DFT results

Compound; Symmetry; Functional; Result
Fe2 Gd2 I1; P6_3/mmc; r2SCAN meta-GGA; "second-order elastic constant C11 61.3 GPa; second-order elastic constant C12 30.6 GPa"
Au1 Ca3 Ge3; C2/m; r2SCAN meta-GGA; "electric field gradient V_zz at Au 30.2 ×10²¹ V/m²; asymmetry parameter of the electric field gradient at Au 0.13; size of the Au NMR quadrupolar coupling C_Q 399 MHz; maximum gold nuclear quadrupole resonance (NQR) frequency 200 MHz"